Simulation summary

Na2USb2S6 (C2/m) by r²SCAN+rVV10 shifted to the HSE06 gap → refractive index at long wavelengths 2.61, electronic permittivity 6.80, refractive index at 589 nm 2.81, birefringence at long wavelengths 0.393, birefringence at 589 nm 0.512, onset of direct absorption at 1 per μm 2.88 eV